Computed values

With r2SCAN, we obtain for Pb-site In in FrPbF3 in Pm-3m (1 out of 7) a net spin moment of the cell of 1 μB and a largest spin moment on one atom of 0.256 μB.
With PBEsol, we obtain for the (11-20) surface of Ta4GaAlC2 in P-6m2 (4.6 Å thin film) a surface energy of 2.9 J/m².
With r2SCAN, we obtain for the (110) surface of NbRhAl2 in P4/mmm (6.2 Å thin film) a density of states within about 0.2 eV of the Fermi level of 0.760 states/eV per atom.
Calculations on a neutral missing Co atom (next to 12 Co) in MnCo7 in Fm-3m (32-atom host supercell) with r2SCAN yield a density of states within about 0.4 eV of the Fermi level of 0.761 states/eV per atom, a spin polarisation near the Fermi level of -59.51 %, a net spin moment of the cell of 61.92 μB and a largest spin moment on one atom of 3.382 μB.
Calculations on the (11-20) surface of Li2TiN2 in P-3m1 (6.1 Å film) with rev-vdW-DF2 yield a computed smallest direct gap of 1.717 eV.
Calculations on TaNbSnO6 in C2 with PBEsol yield a formation energy of -2.5 eV per atom.
Calculations on the (110) surface of Mn5Co2 in C2/c (7.9 Å thin film) with PBEsol (remark: doubtful) yield a surface energy of 3.5 J/m².
Calculations on the (010) surface of Ag2GaS3 in Cc (17.9 Å thin film) with r2SCAN yield a work function of 6.2 eV.
Calculations on Fe-site Ag (13-fold site) in Fe5Al8 in I-43m (1 out of 10) with PBEsol+DMFT yield a largest lasting moment of a d shell in the paramagnet of 1.356 μB and a largest instantaneous moment of a d shell of 2.080 μB.
With r2SCAN, we obtain for RhNiAl2 in P4/mmm a lattice constant a of 4.054 Å.
Calculations on the (110) surface of Ti2Pd2AlSb in I-42d (6.4 Å thin film) with mBEEF (remark: doubtful: it includes the strain energy of another functional's geometry) yield a surface energy of 1.7 J/m².
With SevenNet-0 (machine-learned potential), we obtain for a neutral missing Y atom in Y4FeGa12 in Im-3m (pure-element reservoirs, 34-atom supercell) a formation energy of 2.3 eV.
Calculations on Re-site Rh in ReSTe in F-43m (1 out of 16) with LDA (remark: doubtful: it includes the strain energy of another functional's geometry) yield a substitution energy of 0.9 eV.
Calculations on neutral Al on the In site in InGaAl4P6 in P3m1 (pure-element reservoirs, 48-atom supercell) with BEEF-vdW (remark: doubtful: it includes the strain energy of another functional's geometry) yield a formation energy of -1.3 eV.
With WC, we obtain for Lu2SbPO8 in P-42m a mean electron effective mass of 0.60 electron masses.
Calculations on the (110) surface of Nb2W2Mo in Fmm2 (9.1 Å thin film) with r2SCAN yield a work function of 4.0 eV.
With r2SCAN, we obtain for Au3Cu2 in R-3m a lattice constant a of 2.865 Å and a lattice constant c of 32.53 Å.
Calculations on Si-site Pb in MgSiO3 post-perovskite in Cmcm (16.7% Pb doping) with HSE06 yield a lattice constant a of 2.775 Å, a lattice constant b of 9.284 Å, a lattice constant c of 6.868 Å, a mean distance from the doped site to its 6 nearest neighbours of 2.094 Å and a change in volume per atom of 9.489 %.
With PBEsol, we obtain for the (010) surface of Ca2Pt2Cd in Immm (11.6 Å thin film) a work function of 3.5 eV.
Calculations on a neutral O vacancy in BaRhBiO6 in P312 (27-atom cell) with HSE06 (remark: doubtful) yield a computed widest gap near the Fermi level of 0.797 eV.
With HSE06, we obtain for the (010) surface of Ba4GeBr4 in C2/m (9.5 Å thin film) a mean distance to the nearest neighbour of 3.163 Å, a distance between the film's outermost nuclei of 7.330 Å and a shortest distance between two atoms of 3.061 Å.
With AM05, we obtain for a neutral missing Ga atom in InGa2Te4 in I-4 (pure-element reservoirs, 35-atom supercell) (remark: doubtful: it includes the strain energy of another functional's geometry) a formation energy of -1.0 eV.
Calculations on B20 NiSi in P213 with r²SCAN+rVV10 yield a density of states within about 0.4 eV of the Fermi level of 0.326 states/eV per atom.
Calculations on CsRbLi2SiO4 in P-1 with SevenNet-0+D3(BJ) (machine-learned potential) yield a bulk modulus of 49 GPa.
With PBEsol, we obtain for Mg2Zn3Se2Te3 in R3m a hole mass (harmonic mean over directions) of 0.278 m_e.
With PBEsol, we obtain for Mo2AsS2 in P21/m a density of states within about 0.2 eV of the Fermi level of 0.353 states/eV per atom.
Calculations on the (100) surface of Ta3Mo in P21/m (10.6 Å thin film) with rev-vdW-DF2 (remark: doubtful: it includes the strain energy of another functional's geometry) yield a surface energy of 3.2 J/m².
With HSE06, we obtain for the (100) surface of NaCdPS4 in I-4 (12.8 Å thin film) a computed band gap of 3.7 eV.
Calculations on Li6Be3SiGe2 in Imm2 with SevenNet-l3i5 (machine-learned potential) yield a shear modulus (Hill average) of 30.22 GPa, a Young's modulus (Hill average) of 79.30 GPa, a highest zone-centre vibration of the computed cell of 464.1 cm⁻¹, an energy of mixing from Li2BeSi and Li2BeGe in the F-43m structure of -3.538 meV/atom, a Poisson's ratio (Hill average) of 0.312 and a longitudinal speed of sound in a polycrystal of 6.403 km/s.
With SOGGA, we obtain for the (11-20) surface of CdZn4Se4Te in R3m (6.1 Å thin film) a computed band gap of 1.7 eV.
Calculations on Re substituting for Cr in C15 NbCr2 in Fd-3m (1 in 16) with N12 yield a density of states within about 0.4 eV of the Fermi level of 1.182 states/eV per atom.
With r2SCAN, we obtain for CsLiCu2Br4 in I222 a computed widest gap near the Fermi level of 2.628 eV and a computed gap between filled and empty levels of 2.628 eV.